DFT results

learned potential, on a structure that it relaxed and DFT didn't gives monoclinic Fe$_{8}$Sr$_{3}$NaAs$_{8}$(001) surface (C2/m) (slab: large) a MLIP adsorption energy of H (MLIP-relaxed structure, no DFT relaxation) of -0.36 eV, a CO adsorption energy from a machine learning potential (structure relaxed with that potential, not DFT) of -0.56 eV and a MLIP adsorption energy of H relative to that of CO (MLIP-relaxed structure, no DFT relaxation) of 0.19 eV.